SrV2O4Se2 (P-1) by r²SCAN+U (remark: the magnetic order is undecided) -> maximum local magnetic moment 1.58 μB, saturation magnetization 0.12 T, absolute value of the spin polarization at EF 22 %, lowest energy among non-FM spin configurations, referenced to FM 0.0 meV per magnetic atom